compound & symmetry & theory & magnetic moment per atom [μ_B/atom] \\
\hline
Zn3Mo2O8(TeO3) & C2/m & r²SCAN+U & 0.00 \\
orthorhombic BaCaTi$_{2}$O$_{6}$ & Pmm2 & r²SCAN & 0.00 \\